Calculated properties

Compound  Space group  Case  Functional  Remark  Result
Ru2Al3  I4/mmm  Ca diffusion by exchange with a vacancy, on the Al sublattice, in a pair with one Al vacancy  RPBE on r2SCAN geometries  the same calculation in r2SCAN missed its lab check; an upper bound  Q at fixed vacancy concentration 0.97 eV
alpha-quartz silica  -  Sn_Si-F_O complex, total magnetic moment 0 μB for q = +1 and 1 μB for q = 0, metastable configuration at q = +1  DD-r2SCAN  it has rearranged away from the named sites  (+/0) donor level above the valence band 5.42 eV; (+/0) donor level below the conduction band 5.16 eV
C  Fd-3m  As on C's site next to interstitial H, net spin 1 μB at charge +1 and 0 μB at charge 0, in a metastable form at charge +1  HSE06  the pair isn't bound at some charges; such values missed their lab check  E_rel (q = +1, from the q = 0 geometry) 0.41 eV; dimensionless Huang–Rhys coupling constant S for the defect relaxing in charge state +1 from its charge 0 geometry 7.3; effective phonon energy ħΩ in charge state +1, along the +1/0 configuration coordinate 57 meV; E_rel (q = 0, from the q = +1 geometry) 0.50 eV; dimensionless Huang–Rhys coupling constant S for the defect relaxing in charge state 0 from its charge +1 geometry 6.7; effective phonon energy ħΩ in charge state 0, along the +1/0 configuration coordinate 75 meV
Al/Al(111), single adatom at an A-type step with alternating Al and Zn edge atoms  -  -  RPBE  the same calculation in r2SCAN+rVV10 missed its lab check on barriers; the adatom is metastable, as it's lower once it enters or rearranges the surface; the added element's arrangement is assumed  Ed on the upper terrace (hop mechanism) 0.041 eV; barrier to adatom hopping along the ascending step edge, on the lower terrace side 0.383 eV; step-edge exchange barrier for downward transport, referenced to the adatom at the upper edge 0.000 eV; ΔEES for the exchange mechanism, ETS(descent) − ETS(terrace) -0.003 eV
hydroxylated wurtzite ZnO(0001), with 5.6 bridging OH per nm²  -  surface O atom (bonded to H and 2 Zn; accepting an H bond from O; 0.2 Å above the adsorbate-free surface's top heavy atom) beside intact adsorbed SiF4, coverage 0.92 per nm²  r2SCAN+rVV10  the slab has an unscreened polarization field; a bond of the surface opens  bond distance R(O–H) 0.96 Å; shortest O-Zn bond distance 2.07 Å; maximum O–Zn bond length 2.09 Å; H···A contact length of the accepted hydrogen bond (D = O) 1.72 Å
gas-phase ligand-exchange reaction TaI5 + TiCl4 → TaClI4 + TiCl3I  -  -  PW6B95-D3(BJ)//ωB97X-D3(BJ)  not checked against measurements  enthalpy change at 298 K from the separated reactants to the singlet activated complex of step 1 of 2 -24.3 kJ mol⁻¹
Os (osmium)  P6_3/mmc  C–vacancy complex, C at a site neighboring 5 Os  r2SCAN+rVV10 on rescaled r2SCAN geometries  not checked against measurements  binding energy of interstitial carbon to the vacancy excluding ZPE (positive for attraction) 1.88 eV; C–vacancy binding energy (relative to interstitial C, positive for attraction, with r2SCAN ZPE correction) 1.90 eV
NH3* + Br* → NH2* + HBr* on ScSi(010) (axes c < a < b) with mixed Sc/Si termination  -  -  harmonic transition-state theory on RPBE//rev-vdW-DF2  a lower minimum lies just before the saddle  log10 k_fwd (s⁻¹ per site, unit coverages) at 200 °C -13.9; log10 k_fwd (s⁻¹ per site, unit coverages) at 300 °C -9.3; log10 k_fwd (s⁻¹ per site, unit coverages) at 400 °C -6.1
clean Co(0001)  -  C atom (bonded to H, 2 C and Mo; C-C 1.45 to 1.46 Å, C-Mo 2.23 Å) of intact adsorbed Mo(C6H6)2, θ = 1.19 nm⁻²  r2SCAN+rVV10  partly dissociated, with a bond stretched by over 18%  bond distance R(C–H) 1.09 Å; height h above the top non-H atom of the adsorbate-free slab 3.0 Å
H interstitial in amorphous InGaZnO4 (cooling rate 270 K/ps)  -  number of atoms: 168, sample index: 7  r2SCAN + transition-state theory  a learned potential made the glass; not checked against measurements  ratio of proton to deuteron diffusion coefficients at 100 °C 3.3; ratio of proton to deuteron diffusion coefficients at 200 °C 2.3; ratio of proton to deuteron diffusion coefficients at 300 °C 1.8
parallel-stacked bilayer WSi2N4 (AbBcBbA BcCaCcB)  -  vertical pressure Pz = 4 GPa, site labels in bottom-up order, uppercase anions  rev-vdW-DF2  not checked against measurements  vacuum-aligned VBM (upper-side vacuum) -4.981 eV; conduction band edge with respect to the vacuum level above the slab -3.242 eV
Si(001)/SiO2 interface, model 2  -  Si dangling bond (backed by three Si, a model of the Pb1 centre) near the interface, 1.1 Å into the Si from interface 2, total charge 0, reaction: Si• + HF → Si-F + H  LC-ωPBE  one path at one site in one model; the released atom ends up bonded, not free; an end point may not be fully relaxed; not checked against measurements  initial-state energy relative to the isolated neutral dangling bond and gas-phase HF 0.05 eV; apparent reaction barrier measured from the isolated neutral dangling bond and gaseous HF 1.58 eV